Simulation summary

According to one-shot HSE06 on r2SCAN+rVV10 orbitals and geometries, a free-standing HfO2 slab (parent phase: polar orthorhombic Pca21, orientation: (111), cation layers: 5) (polar along c, added OH⁻/H⁺ ion pairs at 1 per 45 Å² cell, anion on the positive face and cation on the negative) (remark: not checked against measurements; sensitive to the arrangement of H) has an ionisation energy change ΔIE from the bare film (bulk band-edge reference, two-face average) of -0.63 eV.
According to one-shot HSE06 on r2SCAN+rVV10 orbitals and geometries, a free-standing Hf0.5Zr0.5O2 slab (parent phase: polar orthorhombic Pca21, orientation: (101), cation layers: 8) (polar c axis, alternating Hf/Zr planes, 2 × (O → 2 F) per 37 Å² surface cell on each side) (remark: not checked against measurements; it may have no barrier to the lower form; only metastable) has an ionisation energy change ΔIE from the bare film (bulk band-edge reference, two-face average) of 2.19 eV.
At the one-shot HSE06 on r2SCAN+rVV10 orbitals and geometries level, a vacuum-separated ZrO2 (101) slab containing 5 cation planes and constructed from the tetragonal structure (space group P42/nmc) (hkl in the 3.6 × 3.6 × 5.2 Å cell setting, 6 H2O/45 Å² adsorbed on each face) (remark: not checked against measurements; some molecules are loosely bound and turn easily; sensitive to the arrangement of H) shows an ionisation energy change ΔIE from the bare film (bulk band-edge reference, two-face average) of -1.79 eV.